Simulation summary

According to r2SCAN+SOC, Ba2TaAs3 (Cmcm) (remark: doubtful: it includes the strain energy of another functional's geometry) has a ΔH_f of -1.11 eV atom⁻¹. According to PBEsol, Y3Ir2RhZn3 intermetallic (P-62m, no. 189) has a ΔH_f of -0.67 eV atom⁻¹. According to HSE06, CoCu2Al4 intermetallic (Cm, no. 8) (remark: doubtful: it includes the strain energy of another functional's geometry) has a ΔH_f of -0.13 eV atom⁻¹. At the r2SCAN level, Cd2TlRbK2Si2S8 (P222, no. 16) shows a ΔH_f of -1.04 eV atom⁻¹.